First-principles data

zinc-blende GaP (space group F-43m), vacancy of Ga next to interstitial H, charge 0, C3v symmetry, local vibrational mode: the highest of 2, mainly a stretch of P-H
functional: HSE06 at r2SCAN's lattice
harmonic wavenumber (64-site cell, one k-point): 2382 cm-1

beta-Si3N4, substitutional C on the N site paired with substitutional C on the Si site, charge +1, C1 symmetry, local vibrational mode: the 2nd highest of 4, in a phonon gap
functional: RPBE at r2SCAN's lattice
remark: its lab check passed, but had no case like this; the structure may be metastable in r2SCAN
harmonic wavenumber (84-site cell, one k-point): 808 cm-1

4H-SiC, C on the Si site paired with interstitial C, 4H polytype, charge +1, Cs symmetry, local vibrational mode: the highest of 7, shared by the defect's C and C
functional: r²SCAN
harmonic wavenumber: 1424 cm-1
harmonic wavenumber (¹³C in place of ¹²C at both of the defect's C): 1369 cm-1

AlN(0001) with Al on-top site coverages θ(OH) = 0.75 and θ(H2O) = 0.25, band of the wag of OH2 bonded to Al (the higher in wavenumber of 2 such; 2 modes per cell), 1.0 nm² surface cell
functional: r2SCAN+rVV10
remark: the slab has an unscreened polarization field; noisy force constants
harmonic wavenumber (intensity-weighted mean): 1065 cm-1
harmonic wavenumber with D in place of H: 793 cm-1

hydroxylated monoclinic ZrO2(-111), with 4.5 bridging OH per nm², band of the bend of OH bonded to two Zr (the 4th highest in wavenumber of 4 such; one mode per cell) at the reacting site after the step O-H* + MoO2Cl2 → O-MoO2Cl* + HCl, 1.3 nm² cell
functional: GGA-PBEsol
remark: such values missed their lab check in r2SCAN+rVV10; the product may have lower forms
harmonic wavenumber: 592 cm-1

baddeleyite-type HfO2, substitutional C on the O site, charge +4, at a 3-fold site of O, C1 symmetry, local vibrational mode: the 2nd highest of 3, mainly a stretch of O-C
functional: HSE06 at r2SCAN's lattice
remark: its lab check passed, but had no case like this
harmonic wavenumber: 1245 cm-1

gaseous ZnH2⁺, doublet, cation of: zinc dihydride
functional: ωB97X-D3(BJ)
harmonic wavenumber (mode 1 of 3 in ascending order): 227 cm-1
harmonic wavenumber (mode 2 of 3 in ascending order): 958 cm-1
harmonic wavenumber (mode 3 of 3 in ascending order): 1508 cm-1

diamond-cubic Ge (space group Fd-3m), interstitial O, at the measured lattice, charge 0, C1 but nearly C2 symmetry, local vibrational mode: the 2nd highest of 2
functional: RPBE
harmonic wavenumber (64-site cell, one k-point): 420 cm-1

wurtzite GaN (space group No. 186), substitutional Li on the Ga site paired with substitutional Si on the Ga site, charge -1, Cs symmetry, local vibrational mode: the 2nd highest of 5 found about its light atoms, mainly a stretch of N-Si
functional: HSE06 at r2SCAN's lattice
remark: further local modes may be missing; may lie within the host's longitudinal optical band
harmonic wavenumber: 769 cm-1

gaseous NbOBr2⁻, triplet, anion of: dibromooxoniobium
functional: ωB97X-D3(BJ)
harmonic wavenumber (mode 1 of 6 in ascending order): 59 cm-1
harmonic wavenumber (mode 2 of 6 in ascending order): 99 cm-1
harmonic wavenumber (mode 3 of 6 in ascending order): 154 cm-1
harmonic wavenumber (mode 4 of 6 in ascending order): 209 cm-1
harmonic wavenumber (mode 5 of 6 in ascending order): 282 cm-1
harmonic wavenumber (mode 6 of 6 in ascending order): 992 cm-1

diamond C(111):H surface (one H per top-layer C), band of the bend of CH bonded to three C (mixed with the motion of the slab's own bonds; 32 modes per cell), 0.9 nm² surface cell
functional: rev-vdW-DF2
harmonic wavenumber (intensity-weighted mean): 1202 cm-1

gaseous POF2⁻, singlet, anion of: difluorooxophosphorus
functional: ωB97X-D3(BJ)
harmonic wavenumber (mode 1 of 6 in ascending order): 326 cm-1
harmonic wavenumber (mode 2 of 6 in ascending order): 347 cm-1
harmonic wavenumber (mode 3 of 6 in ascending order): 475 cm-1
harmonic wavenumber (mode 4 of 6 in ascending order): 625 cm-1
harmonic wavenumber (mode 5 of 6 in ascending order): 694 cm-1
harmonic wavenumber (mode 6 of 6 in ascending order): 1204 cm-1

bixbyite Y2O3, substitutional Hf on the Y site paired with substitutional N on the O site, charge +1, C1 symmetry, local vibrational mode: the only one, mainly a stretch of Hf-N
functional: HSE06 at r2SCAN's lattice
remark: its lab check passed, but had no case like this; may lie within the host's longitudinal optical band
harmonic wavenumber: 643 cm-1

bare Ru(0001), band of the up-and-down vibration of H bonded to three Ru (one mode per cell) at the reacting site after the step aniline → NHPh* + H* (aniline dissociates at a bond to H), 1.0 nm² cell
functional: GGA-PBEsol
remark: such values missed their lab check in r2SCAN+rVV10; the product may have lower forms
harmonic wavenumber: 1150 cm-1

low-cristobalite SiO2(101) (single-silanol coverage: 4.9 nm⁻²), band of the bend of OH bonded to Si (2 modes per cell) at the reacting site before the step O-HfCl3* + H2O → O-HfCl2(OH)* + HCl (earlier: HfCl4 binds at O-H and loses Cl as HCl), 1.6 nm² surface cell
functional: GGA-PBEsol
remark: such values missed their lab check in r2SCAN+rVV10; less sure, as it couples to atoms that were held
harmonic wavenumber (intensity-weighted mean): 845 cm-1

hydroxylated α-Al2O3(0001), with 15.3 bridging OH per nm², band of the bend of OH bonded to two Al (the 2nd highest in wavenumber of 3 such; 2 modes per cell) at the reacting site before the step O-H* + SiMe3(NMe2) → O-SiMe3* + HNMe2, 1.4 nm² cell
functional: r2SCAN+rVV10
remark: such values missed their lab check in r2SCAN+rVV10; less sure, as it couples to atoms that were held
harmonic wavenumber (intensity-weighted mean): 807 cm-1
harmonic wavenumber with D in place of H: 636 cm-1

Si2N2O (space group Cmc21), Al on Si's site next to interstitial H, charge 0, C1 symmetry, local vibrational mode: the 2nd highest of 2, mostly of atoms other than the defect's H, in a phonon gap
functional: PBEsol at r2SCAN's lattice
remark: its lab check passed, but had no case like this; may lie within the host's longitudinal optical band
harmonic wavenumber: 797 cm-1

otherwise H-passivated Si(001)-(2×1) surface, band of the Si-Cl stretch of Cl bonded to Si (mixed with the motion of the slab's own bonds; one mode per cell) at the reacting site after the step BCl3(g) → BCl2* + Cl* (at the two atoms of one dimer (bare Si and bare Si)), 2.4 nm² surface cell
functional: r2SCAN+rVV10
remark: the product may have lower forms
harmonic wavenumber: 524 cm-1

cubic magnesium oxide (MgO) (space group No. 225), substitutional B on the Mg site paired with a H interstitial, charge +2, Cs symmetry, local vibrational mode: the highest of 7, mainly a stretch of O-H
functional: RPBE at r2SCAN's lattice
harmonic wavenumber: 3425 cm-1

gaseous AlOF2, name: difluorooxoaluminium
functional: ωB97X-D3(BJ)
harmonic wavenumber (mode 1 of 6 in ascending order): 210 cm-1
harmonic wavenumber (mode 2 of 6 in ascending order): 242 cm-1
harmonic wavenumber (mode 3 of 6 in ascending order): 286 cm-1
harmonic wavenumber (mode 4 of 6 in ascending order): 682 cm-1
harmonic wavenumber (mode 5 of 6 in ascending order): 914 cm-1
harmonic wavenumber (mode 6 of 6 in ascending order): 956 cm-1

Si0.5Ge0.5(100)-(2×1), with one H on each dimer atom, band of the rock of CH3 bonded to Si (mixed with the antisymmetric Si-C stretch of CH3 bonded to Si; the 2nd highest in wavenumber of 3 such; 2 modes per cell) at the reacting site after the step Si-H* + SiMe3(NMe2) → Si-SiMe3* + HNMe2, 1.2 nm² cell
functional: GGA-PBEsol
remark: one random arrangement of the alloy; the product may have lower forms
harmonic wavenumber (intensity-weighted mean): 723 cm-1

gaseous ReOF2, name: difluorooxorhenium
functional: ωB97X-D3(BJ)
harmonic wavenumber (mode 1 of 6 in ascending order): 170 cm-1
harmonic wavenumber (mode 2 of 6 in ascending order): 199 cm-1
harmonic wavenumber (mode 3 of 6 in ascending order): 207 cm-1
harmonic wavenumber (mode 4 of 6 in ascending order): 696 cm-1
harmonic wavenumber (mode 5 of 6 in ascending order): 704 cm-1
harmonic wavenumber (mode 6 of 6 in ascending order): 1141 cm-1

zinc-blende GaAs (space group No. 216), substitutional Si on the As site paired with substitutional Si on the Ga site, charge 0, C3v symmetry, local vibrational mode: the 2nd highest of 4, 2-fold degenerate
functional: HSE06 at r2SCAN's lattice
harmonic wavenumber (64-site cell, one k-point): 399 cm-1

gaseous GaClBr⁺, singlet, cation of: bromochlorogallium
functional: ωB97X-D3(BJ)
harmonic wavenumber (mode 1 of 4 in ascending order): 104 cm-1
harmonic wavenumber (mode 2 of 4 in ascending order): 104 cm-1
harmonic wavenumber (mode 3 of 4 in ascending order): 330 cm-1
harmonic wavenumber (mode 4 of 4 in ascending order): 574 cm-1

2H-WSe2, substitutional O on the Se site paired with the W vacancy, 2H polytype, at the measured lattice, charge 0, Cs symmetry, local vibrational mode: the highest of 4
functional: RPBE
remark: the ground state's spin is unsure
harmonic wavenumber: 578 cm-1

gaseous O3, name: ozone
functional: ωB97X-D3(BJ)
harmonic wavenumber (mode 1 of 3 in ascending order): 736 cm-1
harmonic wavenumber (mode 2 of 3 in ascending order): 1087 cm-1
harmonic wavenumber (mode 3 of 3 in ascending order): 1190 cm-1